O_i near SiO2 on polar-face 4H-SiC (model 3), 2.8 Å into the amorphous SiO2 from interface 1, the Si face, (0001), of 4H-SiC against SiO2, bonded to 2 Si at charge 0, bonded to 2 Si at charge -2
functional: HSE06 hybrid DFT
remark: one site in one model; the defect moves or rebonds away from this site; this method missed its lab check
E(0/-1) − E_V in terms of the 4H-SiC valence band edge: 1.39 eV
0/-1 transition level below the CBM of 4H-SiC: 1.75 eV
defect level (0/-1) above E_V of a-SiO2: 3.99 eV
depth of the (0/-1) defect level below the conduction band edge of amorphous SiO2: 3.48 eV